When the recoil ejection of H from the surface of rearranged form of amorphous SiO2 with OH (kick along the outward normal to the H atom, which has 1 H-O bond to the surface and is outermost, 1.45 nm² cell at 0 K, one trajectory after a recoil of 7.065 eV) is calculated with r2SCAN molecular dynamics (remark: a learned potential made the glass), the normal kinetic energy of the H atom at 1.51 fs is 5.73 eV, the normal kinetic energy of the H atom at 3.28 fs is 3.01 eV, the normal kinetic energy of the H atom at 6.06 fs is 0.96 eV, the normal kinetic energy of the H atom at 11.09 fs is 0.29 eV and the normal kinetic energy of the H atom at 18.79 fs is 0.17 eV.